Simulation summary

Task: estimate the r²SCAN result for a dilute Cu solute in SrPdIn4 (Cmcm) (remark: it replaces Pd).
Answer: enthalpy of dissolution per solute atom at saturation 0.06 eV and volume change ΔV -2.1 Å³ per solute atom

Task: estimate the r²SCAN result for a dilute solid solution of aluminum in Pt5InP (P4/mmm, No. 123) (remark: it replaces In).
Answer: enthalpy of dissolution per solute atom at saturation 0.10 eV and volume change ΔV -5.4 Å³ per solute atom

Q: What does r²SCAN give for a dilute Ti solute on Ta's site in rock-salt TaC (Fm-3m)?
A: The enthalpy of dissolution per solute atom at saturation is -0.04 eV and the volume change ΔV is -1.3 Å³ per solute atom.

Q: What does r²SCAN give for a dilute solid solution of silver in Ti6Sn2O (P-3m1, No. 164) (remark: it replaces Sn)?
A: The enthalpy of dissolution per solute atom at saturation is 0.46 eV and the volume change ΔV is -3.3 Å³ per solute atom.

Q: What does r²SCAN give for a dilute solid solution of tantalum in Hf2Si (I4/mcm, No. 140) (remark: it replaces Hf)?
A: The enthalpy of dissolution per solute atom at saturation is 0.11 eV and the volume change ΔV is -4.9 Å³ per solute atom.

Task: estimate the r²SCAN result for a dilute Sb solute in TiSi (Cmcm) (remark: it replaces Si).
Answer: enthalpy of dissolution per solute atom at saturation 1.62 eV and volume change ΔV 10.7 Å³ per solute atom

Task: estimate the r²SCAN result for a dilute solid solution of arsenic in ScSbSe (P4/nmm, No. 129) (remark: it replaces Se).
Answer: enthalpy of dissolution per solute atom at saturation -0.16 eV and volume change ΔV -0.7 Å³ per solute atom

Task: estimate the r²SCAN result for a dilute solid solution of magnesium in Ba2Mn3Sb2O2 (I4/mmm, No. 139) (remark: it replaces Mn).
Answer: enthalpy of dissolution per solute atom at saturation 0.68 eV and volume change ΔV 0.2 Å³ per solute atom

Q: What does r²SCAN give for a dilute Ga solute in Mn2Ge (P63/mmc) (remark: it replaces Ge)?
A: The enthalpy of dissolution per solute atom at saturation is -0.17 eV and the volume change ΔV is 0.1 Å³ per solute atom.

Q: What does r²SCAN give for a dilute B_Ge center in C54 TiGe2 (Fddd, No. 70)?
A: The enthalpy of dissolution per solute atom at saturation is 2.76 eV and the volume change ΔV is -8.4 Å³ per solute atom.

Q: What does r²SCAN give for a dilute solid solution of tungsten in cubic VN (remark: it replaces V)?
A: The enthalpy of dissolution per solute atom at saturation is 0.81 eV and the volume change ΔV is 4.5 Å³ per solute atom.

Q: What does r²SCAN give for a dilute solid solution of iron in D022 TiAl3 (remark: it replaces Ti)?
A: The enthalpy of dissolution per solute atom at saturation is 0.61 eV, the volume change ΔV is -6.1 Å³ per solute atom and the solute magnetic moment is 2.4 Bohr magnetons.

Q: What does r2SCAN+rVV10 give for a dilute solid solution of aluminum in Sb4Te3 (R-3m, No. 166) (remark: it replaces Sb)?
A: The enthalpy of dissolution per solute atom at saturation is 0.38 eV and the volume change ΔV is -10.1 Å³ per solute atom.

Task: estimate the r²SCAN result for a dilute Si solute in ZrSn2 (Fddd) (remark: it replaces Sn).
Answer: enthalpy of dissolution per solute atom at saturation 0.96 eV and volume change ΔV -8.9 Å³ per solute atom

Task: estimate the r²SCAN result for a dilute solid solution of niobium in CaV3Sb4 (Fmmm, No. 69) (remark: it replaces V).
Answer: enthalpy of dissolution per solute atom at saturation 0.10 eV, volume change ΔV 2.8 Å³ per solute atom and solute magnetic moment 0.3 Bohr magnetons

Q: What does r²SCAN give for a dilute Cu solute in Ti3NbN4 (Pm-3m) (remark: it replaces Nb)?
A: The enthalpy of dissolution per solute atom at saturation is 1.20 eV and the volume change ΔV is -1.9 Å³ per solute atom.